Calculated properties

Q: What does DFT-HSE06 give for CaNiSi<sub>2</sub>O<sub>6</sub> clinopyroxene?
A: The magnetization M is 0.00 μB/atom.

Q: What does a hydrogen-like model (on r2SCAN+rVV10's band mass) give for a H interstitial defect in Cd1 Hg2 Te3 (Cc) (remark: a hydrogen-like estimate)?
A: The depth of the defect's deepest level from the nearer band edge is 0.00 eV and the donor level below the CBM is 0.00 eV.

Q: What does DFT-r2SCAN give for Bi3 Fe1 Nb12 O36 (P1)?
A: The computed bandgap energy is 1.90 eV.

Q: What does DFT-r2SCAN give for Al2 Au2 Th1 (I4/mmm)?
A: The ΔH<sub>f</sub> is -0.68 eV per atom.